Al8 Sc1 Th3 [P6/mmm] by r²SCAN => average volume per atom 22.7 Å^3/atom
Ge1 Si7 [R-3m] by r²SCAN => average volume per atom 20.4 Å^3/atom
Ge2 O10 Ru3 [P-421m] by r²SCAN => average volume per atom 10.1 Å^3/atom
HgIn2Se3S [R-3m], no spin by r2SCAN+rVV10 => average volume per atom 25.6 Å^3/atom
In1 Ni4 Y1 [F-43m] by r²SCAN => average volume per atom 14.2 Å^3/atom
Ag2 Hg2 Pd5 Y1 [Cmmm] by r²SCAN => average volume per atom 17.5 Å^3/atom
Be1 C1 O3 [P4122] by r2SCAN+rVV10 => average volume per atom 10.0 Å^3/atom
Bi31 Gd1 O16 Se32 [P1] by r2SCAN+rVV10 => average volume per atom 24.2 Å^3/atom